Computed values

Crystal & Symmetry & System & Theory & Remark & Result & expt. \\
\hline
trigonal LaYSn$_2$Sb$_2$O$_{12}$ & P31m & +2.25% (0001) biaxial strain & TPSS & - & volume per atom 14.4 A^3/atom & - \\
monoclinic HgTl$_2$PbBr$_4$ & C2/m & biaxially strained by -1.5% in the (100) plane, cell otherwise fixed & r2SCAN & - & directionally averaged hole effective mass (harmonic mean) 0.493 m_e; ΔE vs. the undeformed cell 2.428 meV per atom; average in-plane stress (tensile positive) -0.737 GPa & - \\
trigonal La$_2$Y$_3$ScO$_9$ & P3m1 & - & HSE06 & - & volume per atom 14.0 A^3/atom & - \\
tetragonal Y$_2$Pt$_5$P$_2$ & P4/mmm & fixed Y$_2$Rh$_5$P$_2$ cell & LDA & - & DOS near E$_F$ (about ±0.2 eV) 0.332 states/eV per atom & - \\
tetragonal Fe$_4$Co$_3$ & I4/mmm & at 8 GPa & MEAM (force field) & - & volume per atom 11.3 A^3/atom & - \\
Sr2Pb4O4BrCl3 & P1 & -2% biaxial strain in the (001) plane & rev-vdW-DF2 & - & m$_e$* 0.55 m_e & - \\
rhombohedral Ga$_3$AlN$_3$P & R3m & -1.5% (0001) biaxial strain & PBEsol & - & ΔE vs. the undeformed cell 6.574 meV per atom; average in-plane stress (tensile positive) -5.351 GPa & - \\
rhombohedral KPrO$_2$ & R$\bar{3}$m & - & MS-PBEl & - & magnetic moment per atom 0.50 Bohr magnetons per atom & - \\
monoclinic LaAlTiO$_5$ & C2/c & +1.5% (001) biaxial strain & r2SCAN & - & ΔE vs. the undeformed cell 4.209 meV per atom; average in-plane stress (tensile positive) 3.807 GPa & - \\
orthorhombic TaCo & Pnma & - & rSCAN & - & DOS near E$_F$ (about ±0.2 eV) 0.576 states/eV per atom & - \\
Y2Pt3Pd3 & Pmmm & - & PBEsol & - & ΔE$_f$ -0.93 eV per atom & - \\
hexagonal ZrVS$_2$Se$_2$ & P$\bar{6}$m2 & fixed MoVS$_2$Se$_2$ cell & LDA & - & DOS near E$_F$ (about ±0.2 eV) 0.807 states/eV per atom; spin polarization near the Fermi level -12.05 %; max. atomic spin moment m$_s$ 0.400 μB & - \\
rhombohedral CdRhCl$_6$ & R$\bar{3}$ & - & PBEsol & - & DOS near E$_F$ (about ±0.2 eV) 0.721 states/eV per atom & - \\
MgMnCoPt & P-43m & - & r2SCAN & - & magnetic moment per atom 1.21 Bohr magnetons per atom & - \\
rhombohedral Sc$_2$FeVO$_6$ & R3 & - & MACE-MPA-0 (machine-learned potential) & - & volume per atom 11.3 A^3/atom & - \\
orthorhombic As$_2$S$_3$ & Pnma & - & LDA (VWN) & - & m$_e$* 0.35 m_e & - \\
Pt3NiTe8 & R-3m & - & OFR2 & - & DOS near E$_F$ (about ±0.4 eV) 0.388 states/eV per atom & - \\
rhombohedral Te$_2$Se & R3m & at 1.5 GPa & rev-vdW-DF2 & - & volume per atom 29.3 A^3/atom & - \\
hexagonal Ti$_2$PtAl$_3$ & P6$_3$/mmc & biaxially strained by +3% in the (0001) plane, cell otherwise fixed & MS-B86bl & doubtful & magnetic moment per atom 0.46 Bohr magnetons per atom & - \\
orthorhombic CdSnAs$_2$ & Amm2 & - & r2SCAN & - & calculated density 5.508 g/cc; avg. NN distance r$_{NN}$ 2.606 angstrom; lattice constant a 8.702 angstrom; lattice parameter b 8.619 angstrom; cell parameter along the c axis 12.25 angstrom; Sn-site bond length averaged over the 4 nearest neighbours 2.668 angstrom & CdSnAs2 (chalcopyrite, I-42d): density = 5.72 g/cm³ \\
trigonal TeAs$_2$ & P$\bar{3}$m1 & at 1 GPa & r²SCAN+D3(BJ) & - & lattice constant a 3.909 angstrom; cell parameter along the c axis 16.39 angstrom; calculated density 6.374 g/cc; avg. NN distance r$_{NN}$ 2.707 angstrom & - \\
monoclinic Ca$_5$MgTe$_5$S & Cm & -1.5% (100) biaxial strain & HSE06 & doubtful & m$_e$* 0.36 m_e & - \\
rhombohedral CoPtGeSi$_3$ & R3m & - & r2SCAN & - & volume per atom 14.7 A^3/atom & - \\
monoclinic WSe$_3$O$_{12}$ & C2 & +2% axial strain along [001] at fixed cross-section & HSE06 & - & calculated direct gap E$_g$,dir 1.476 eV; ΔE vs. the undeformed cell 3.233 meV per atom; axial stress under uniaxial loading (tensile positive) 5.970 GPa & - \\
monoclinic C$_7$H$_9$N & C2/c & at 3 GPa & PBEsol+D3 & - & calculated direct gap E$_g$,dir 3.699 eV & - \\
monoclinic SnSeTe & C2/m & +0.5% (100) biaxial strain & LDA & - & volume per atom 27.0 A^3/atom & - \\
rhombohedral ZnGa$_2$SnO$_6$ & R3 & [11$\bar{2}$0] axis strained uniaxially by +2% & HSE06 & - & m$_e$* 0.24 m_e & - \\
tetragonal CaTiO$_3$ perovskite & - & [110] axis strained uniaxially by -1.5% & AM05 & doubtful & directionally averaged hole effective mass (harmonic mean) 0.669 m_e & - \\
URh2Si2 & Fmmm & +2.25% biaxial strain in the (110) plane, other dimensions held & PBEsol & - & magnetic moment per atom 0.00 Bohr magnetons per atom & - \\
monoclinic TaW$_2$S$_4$Se$_2$ & Cm & - & rev-vdW-DF2 & - & distance from tungsten to the closest atom in its first coordination shell 2.401 angstrom; distance from tungsten to the furthest atom in its first coordination sphere 2.558 angstrom & - \\
ZrV2Se4Te2 & P3m1 & spins alternating (10-10) planes & rev-vdW-DF2 & - & DOS near E$_F$ (about ±0.4 eV) 0.734 states/eV per atom; max. atomic spin moment m$_s$ 1.032 μB; energy relative to the ferromagnetically initialized configuration 38.98 meV per V atom & - \\
trigonal IrNi$_7$Ge$_4$ & P$\bar{3}$m1 & - & r2SCAN & - & DOS near E$_F$ (about ±0.4 eV) 0.531 states/eV per atom & - \\